| Crystal | Symmetry | System | Functional | Remark | Isotropic component of the ¹⁷⁷Hf hyperfine tensor [MHz] | ¹⁷⁷Hf anisotropic hyperfine parameter b (A∥ = a + 2b) [MHz] |
|---|---|---|---|---|---|---|
| monoclinic hafnium oxide | P2$_1$/c | Sc-on-Hf substitution complexed with an Al-on-Hf substitution, charge -1, spin 1/2, about C1 symmetry, nucleus: Hf with 7 O at 2.07 to 2.22 Å, 3.14 Å from the atom with the most spin | r2SCAN on HSE06 geometries | this charge is never the stable one; the isotropic part lacks core polarization | -8.07 | -0.34 |